Simulation summary

## free-standing (101) slab of tetragonal (P42/nmc) HfO2 with 6 cation layers, indexed on a 3.6 × 3.6 × 5.2 Å cell, bare, doped with 1 Nb for Hf and 1 N for O per 45 Å² cell, dopants in the outermost cation layer
LDA on r²SCAN+rVV10 geometries results
remark: the same calculation in r2SCAN+rVV10 missed its lab check; the doped film is only metastable; the doped film is only metastable with the dopants in the middle
segregation energy from the film's middle (negative if favorable): -0.260 eV per Nb